First-principles data

| crystal | case | theory | remark | result |
|---|---|---|---|---|
| O₃ on Rh(111) in the presence of preadsorbed acac (1.3 ligands/nm²) | 1.57 nm² cell, acac: acetylacetonate | r²SCAN+rVV10//rev-vdW-DF2 | the same calculation in rev-vdW-DF2 missed its lab check on clean surfaces; the energy of spin polarization is rev-vdW-DF2's; an adsorbed state may be short-lived; only a state on top of the layer, and a chemisorbed one may have been missed; it may split as it lands; the slab's lower magnetic state isn't used | adsorption energy ΔE_ads (exothermic negative) -0.52 eV |
| H* on clean Mo(110) | surface coverage 0.89 /nm² | rev-vdW-DF2 | the same calculation in r2SCAN+rVV10 missed its lab check | adsorbate binding energy E_b (more negative = stronger binding) -3.14 eV; E_ads (vs. ½ H₂) -0.71 eV |
| HfCl₄ adsorbed on bare bixbyite-structured In₂O₃(111) | molecular adsorption, coverage 0.56 nm⁻² | ωB97M-V//r²SCAN+rVV10 | not checked against measurements; partly dissociated, with a bond stretched by over 18%; at best metastable, as a reacted form is lower in r2SCAN+rVV10 | adsorbate binding energy E_b (more negative = stronger binding) -3.02 eV |
| pyridine adsorbed on α-quartz SiO2(0001) with 9.7 geminal silanols per nm² | molecular adsorption, coverage 0.70 nm⁻² | r²SCAN+rVV10 | this method missed its lab check | adsorbate binding energy E_b (more negative = stronger binding) -0.68 eV |
| Ru(EtCp)2 adsorbed on Ru(0001) precovered with 1.3 (EtCp) per nm² | supercell area of 1.59 nm² | rev-vdW-DF2 | this method missed its lab check on clean surfaces | adsorption energy ΔE_ads (exothermic negative) -1.14 eV; ΔΔE_ads vs. clean surface (positive = weaker binding) 0.31 eV |
| CHF3 adsorbed on bare Ge(100), with buckled dimers (p(2×2)) | coverage 0.78 per nm², intact | RPBE-D3//r²SCAN+rVV10 | the same calculation in r2SCAN+rVV10 missed its lab check | adsorbate binding energy E_b (more negative = stronger binding) -0.15 eV |
| SiBr₄ on bare NiSi(010), Miller indices referred to the Pnma cell with b as the short axis | molecular adsorption, coverage 0.89 nm⁻² | rev-vdW-DF2 | not checked against measurements; may include a relaxation of the slab itself; the thin slab distorts; the surface is metastable, as it has a lower form; at best metastable, as a reacted form is lower in r2SCAN+rVV10 | adsorbate binding energy E_b (more negative = stronger binding) -0.69 eV |
| TiCl₄ on fluorinated α-Al₂O₃(1-102) with 8.2 nm⁻² terminal F and 8.2 nm⁻² bridging F | molecular adsorption, coverage 0.82 nm⁻² | ωB97M-V//r²SCAN+rVV10 | not checked against measurements; the surface is metastable, as it has a lower form; at best metastable, as a reacted form is lower in r2SCAN+rVV10; a bond of the surface opens | adsorbate binding energy E_b (more negative = stronger binding) -1.65 eV |
| bare m-ZrO₂(-111) with adsorbed SiHCl₃ | molecular adsorption, coverage 0.75 nm⁻² | rev-vdW-DF2//r²SCAN+rVV10 | not checked against measurements; at best metastable, as a reacted form is lower in r2SCAN+rVV10 | adsorbate binding energy E_b (more negative = stronger binding) -1.22 eV |
| OH adsorbed on hydroxylated hexagonal La2O3(0001), with 10.0 OH per nm² | molecular adsorption, coverage 0.83 nm⁻² | HSE06-D3//r²SCAN+rVV10 | not checked against measurements; one of several forms of this termination; the surface is metastable, as it has a lower form | adsorbate binding energy E_b (more negative = stronger binding) -1.70 eV |
| PCl3 adsorbed on fluorinated monoclinic HfO2(-111), with 18.3 F per nm² | coverage 0.76 per nm², intact | rev-vdW-DF2//r²SCAN+rVV10 | not checked against measurements; the surface is metastable, as it has a lower form | adsorbate binding energy E_b (more negative = stronger binding) -0.35 eV |
| AlH3(N(CH3)3) adsorbed on Al/Ni-terminated NiAl(110) precovered with 12.8 Al per nm² | supercell area of 0.94 nm² | rev-vdW-DF2 | this method missed its lab check on clean surfaces | adsorption energy ΔE_ads (exothermic negative) -1.07 eV; ΔΔE_ads vs. clean surface (positive = weaker binding) 0.87 eV |
| AlBr₂Cl on the mixed aluminum/scandium-terminated Al₃Sc (111) surface | - | RPBE//rev-vdW-DF2 | the same calculation in rev-vdW-DF2 missed its lab check | adsorption energy ΔE_ads (exothermic negative) -1.04 eV; reaction energy to form it from solid aluminum and gaseous HBr, HCl and H₂ -3.94 eV |
| SiH₄ on the 2×1 reconstructed Si(100) surface terminated by one Cl per dimer atom | molecular adsorption, coverage 0.85 nm⁻² | CCSD(T)-corrected RPA+rSE//r²SCAN+rVV10 | not checked against measurements | adsorbate binding energy E_b (more negative = stronger binding) -0.15 eV |
| Ir(EtCp)(chd) adsorbed on Ir(211) precovered with 7.7 O per nm² | 1.82 nm² cell, chd: 1,3-cyclohexadiene | rev-vdW-DF2 | this method missed its lab check on clean surfaces | adsorption energy ΔE_ads (exothermic negative) -1.94 eV |
| adsorbed CH₃Cl on Co(0001) | - | RPBE//rev-vdW-DF2 | the same calculation in rev-vdW-DF2 missed its lab check | adsorption energy ΔE_ads (exothermic negative) 0.15 eV; reaction energy to form it from the gases CH₄, HCl and H₂ 1.08 eV |
| C₂H₆ adsorbed on the Si-terminated CoSi₂(111) surface | - | RPBE//rev-vdW-DF2 | the same calculation in rev-vdW-DF2 missed its lab check | adsorption energy ΔE_ads (exothermic negative) 0.10 eV; E_f (vs. CH₄(g), H₂(g)) 0.93 eV |
| EtCpH adsorbed on Al-terminated RuAl(100) | EtCpH: 1-ethylcyclopentadiene | RPBE//rev-vdW-DF2 | the same calculation in rev-vdW-DF2 missed its lab check | adsorption energy ΔE_ads (exothermic negative) -0.30 eV; E_f (vs. CH₄(g), H₂(g)) 7.64 eV |
| amorphous Si₃N₄ with 4.3 NH₂ and 4.3 NH per nm², with adsorbed HBr | molecular adsorption, coverage 0.86 nm⁻² | HSE06-D3//r²SCAN+rVV10 | not checked against measurements; one small patch, and a learned potential made the glass; the surface is metastable, as it has a lower form; at best metastable, as a reacted form is lower in r2SCAN+rVV10 | adsorbate binding energy E_b (more negative = stronger binding) -0.40 eV |
| SiH₃(NiPr₂) on 2×1-reconstructed Si₀.₅Ge₀.₅(100) with both atoms of each dimer capped by one H | molecular adsorption, coverage 0.82 nm⁻² | ωB97M-V//r²SCAN+rVV10 | not checked against measurements; one random arrangement of the alloy | adsorbate binding energy E_b (more negative = stronger binding) -0.58 eV |
| thiophene adsorbed on W(110), with half a layer of O in threefold hollows (2×1) | molecular adsorption, coverage 0.88 nm⁻² | rev-vdW-DF2 | not checked against measurements | adsorbate binding energy E_b (more negative = stronger binding) -0.68 eV |
| HfCl₄ on hydroxyl-covered rutile SnO₂ (110) with μ1-OH and bridging OH densities of 4.7 and 4.7 nm⁻², respectively | molecular adsorption, coverage 0.78 nm⁻² | RPA+rSE@PBEsol//r²SCAN+rVV10 | not checked against measurements; depends on the slab's thickness | adsorbate binding energy E_b (more negative = stronger binding) -1.84 eV |
| Hf(MeCp)2Me(OMe) adsorbed on TiN(111), with a full layer of O in the places of the next N, and H on one O in three | molecular adsorption, coverage 0.62 nm⁻² | vdW-DF2 | not checked against measurements; an idealized termination | adsorbate binding energy E_b (more negative = stronger binding) -1.09 eV |
| pyridine adsorbed on bare GaAs(110) | coverage 0.74 per nm², intact | r²SCAN+rVV10 in VASP | this method missed its lab check | adsorbate binding energy E_b (more negative = stronger binding) -1.39 eV |
| NiCl2 adsorbed on Si-terminated NiSi2(111) | - | optB88-vdW//rev-vdW-DF2 | the same calculation in rev-vdW-DF2 missed its lab check | adsorption energy ΔE_ads (exothermic negative) -3.18 eV; formation energy relative to Ni(s), HCl(g) and H₂(g) -1.91 eV |
| SiF₃N(CH₃)₂ on Ni-terminated δ-Ni₂Si(100), indexed with b < a < c | - | RPBE//rev-vdW-DF2 | the same calculation in rev-vdW-DF2 missed its lab check | adsorption energy ΔE_ads (exothermic negative) -0.02 eV; formation energy w.r.t. CH₄(g), NH₃(g), SiH₄(g), HF(g) and H₂(g) -1.67 eV |
| TMSDMA on the clean Cu(100) surface | molecular adsorption, coverage 0.99 nm⁻² | r²SCAN+rVV10 | this method missed its lab check | adsorbate binding energy E_b (more negative = stronger binding) -1.08 eV |
| AlI₃ adsorbed on the Al-terminated Al₃Ta(110) surface | - | rev-vdW-DF2 | this method missed its lab check | adsorption energy ΔE_ads (exothermic negative) -2.66 eV; formation energy relative to Al(s), HI(g) and H₂(g) -5.38 eV |
| CoCp(CO)2 adsorbed on bare amorphous InGaZnO4 | molecular adsorption, coverage 0.86 nm⁻² | HSE06-D3//r²SCAN+rVV10 | not checked against measurements; one small patch, and a learned potential made the glass; a bond of the surface opens | adsorbate binding energy E_b (more negative = stronger binding) -2.39 eV |
| SiCl₂F₂ adsorbate on a Si/Ti-terminated (131) slab of C54-type TiSi₂ (bulk axes a < b < c) | - | RPBE//rev-vdW-DF2 | the same calculation in rev-vdW-DF2 missed its lab check | adsorption energy ΔE_ads (exothermic negative) 0.02 eV; ΔE_form (ref. HF(g), SiH₄(g), HCl(g), H₂(g)) -3.67 eV |
| Mo((CH3)3CN)2(N(CH3)2)2 adsorbed on Mo/N-terminated β-Mo2N(001) | - | RPBE//rev-vdW-DF2 | the same calculation in rev-vdW-DF2 missed its lab check | adsorption energy ΔE_ads (exothermic negative) -0.86 eV; reaction energy to form it from solid molybdenum and gaseous CH₄, NH₃ and H₂ 12.12 eV |
| HfCp(NMe2)3 adsorbed on hydroxylated bixbyite Y2O3(111), with 3.1 bridging OH per nm² | molecular adsorption, coverage 0.52 nm⁻² | r²SCAN+rVV10 | not checked against measurements; a bond of the surface opens | adsorbate binding energy E_b (more negative = stronger binding) -1.48 eV |